Computed values

With PBEsol, we obtain for ordered CuSn0.5Ge0.5Te2 in Fmm2 (cell parameters taken from Na2SnGeTe4) a mean distance to the nearest neighbour of 2.688 Å and a mean distance from the Cu site to its 4 nearest neighbours of 2.794 Å.
Calculations on MgLa2GeO6 in R-3 with LDA+U yield a calculated smallest direct gap of 4.487 eV.
Calculations on 1T-titanium disulfide in P-3m1 (shear strain of +3.6% between the [1-100] and [11-20] directions) with GFN1-xTB (tight binding) yield a lowest optical phonon at the zone centre (negative if imaginary) of 216.7 cm⁻¹.
With vdW-DF-cx, we obtain for BaCrNiAs2 in I-4m2 (at a pressure of 12 GPa) a net magnetic moment of 0.37 μB per atom.
Calculations on Li4AgCl5 in R3m (cell parameters taken from Li4AgBr5) with LDA yield a calculated band gap of 2.37 eV.
With PBEsol, we obtain for Ca2InNi2 in Immm a formation energy of -0.27 eV per atom.
With B3LYP, we obtain for chalcopyrite copper indium sulfide in I-42d (-1% biaxial strain parallel to (100)) a calculated band gap of 1.43 eV. In the lab, unstrained CuInS2 (tetragonal, I-42d) shows a band gap of 1.5 eV (direct).
Calculations on thallium astatide (TlAt) in Fm-3m with optB88-vdW (remark: without LO-TO splitting) yield a highest zone-center phonon frequency of 46 cm⁻¹.